1. Al$_2$Ca$_2$Cd$_3$Ga$_2$Zn in C2: r²SCAN+D4 density of states within about 0.2 eV of the Fermi level 0.315 states/eV per atom
2. LiOSeY in R3m: LDA lowest optical phonon at the zone centre (negative if imaginary) 126.7 cm⁻¹, mean electronic relative permittivity 5.769, long-wavelength refractive index (mean over directions) 2.402, birefringence (extraordinary less ordinary index) -0.155
3. AlAuTiZn in Pmmm, cell parameters taken from TiAuZnGa: r²SCAN density of states within about 0.2 eV of the Fermi level 0.502 states/eV per atom, mean Fermi velocity 4.833 10⁵ m/s
4. AsB$_2$P in Pmc2$_1$, biaxially strained by -1.2% in the (001) plane: HSE06 lattice constant a 3.228 Å, lattice constant b 5.596 Å, lattice constant c 5.424 Å, density 4.322 g/cm³, mean distance to the nearest neighbour 1.962 Å, shortest distance from As to its first shell of neighbours 2.025 Å
5. AgPtY$_2$ in Fm$\bar{3}$m: HSE06 (remark: without LO-TO splitting) highest zone-center phonon 171 cm-1
6. CoNiSn$_4$ in R$\bar{3}$m: PBEsol bulk modulus 102 GPa
7. HfS$_2$Se$_2$W in C2/m: HSE06 (remark: doubtful: it includes the strain energy of another functional's geometry) formation energy -0.91 eV/atom
8. NbAgCu4 in F-43m: r²SCAN+SOC formation energy 0.10 eV/atom
9. Mg$_2$Se$_4$TeZn$_3$ in R3m, -1.2% uniaxial strain parallel to [1$\bar{1}$00]: LDA computed smallest direct gap 0.330 eV
10. Ge$_2$H$_6$KNa in Pm: HSE06 computed band gap 2.95 eV
11. Al2Ga2GeAs2Se in C2: PBEsol bulk modulus 64 GPa
12. CoNiPd$_2$ in C2/m: PBEsol density of states within about 0.2 eV of the Fermi level 1.168 states/eV per atom, mean Fermi velocity 2.746 10⁵ m/s, spin polarisation near the Fermi level -72.29 %, shear modulus (Hill average) 94.05 GPa, Young's modulus (Hill average) 245.8 GPa, largest spin moment on one atom 1.981 μB
13. cobalt digermanide in Fm$\bar{3}$m, cell parameters taken from CoSi$_2$: MACE-MPA-0 (machine-learned potential) (remark: without LO-TO splitting) highest zone-center phonon 320 cm-1
14. ZnGaNO in Pca21: PBEsol (remark: doubtful) static dielectric constant 10.4
15. O$_2$RbSc in P4/nmm: r²SCAN computed smallest direct gap 4.113 eV
16. Cd$_2$Ir$_3$Zr$_2$ in R$\bar{3}$m: PBEsol volume 18.5 Å³/atom
17. Fe2Co in P-3m1: SevenNet-l3i5 (machine-learned potential) formation energy -0.09 eV/atom
18. BeCd3Se2Te2 in Fmm2: SG4 volume 27.6 Å³/atom
19. Ba2LaRuO6 in R-3: PBEsol (remark: not the ground state; doubtful: two programs disagree under PBEsol) lowest optical phonon at the zone centre (negative if imaginary) 41.71 cm⁻¹
20. MgPd$_2$V in P4/mmm: PET-OMAD-S (machine-learned potential) formation energy -0.39 eV/atom
21. AlB2-type zirconium diboride, biaxially strained by -0.5% in the (10$\bar{1}$0) plane: MS1 density of states within about 0.2 eV of the Fermi level 0.100 states/eV per atom, energy relative to the unstrained cell 1.061 meV/atom, mean in-plane stress, positive in tension -3.075 GPa
22. As$_2$CsMg$_4$P in P4/mmm, at 1.5 GPa: HSE06 (remark: without LO-TO splitting) highest zone-center phonon 332 cm-1
23. TiMg in P4/nmm: PBEsol resistivity at 300 K 27.3 μΩ cm
24. AlF$_6$Sc in Fm$\bar{3}$m: SOGGA11 volume 15.0 Å³/atom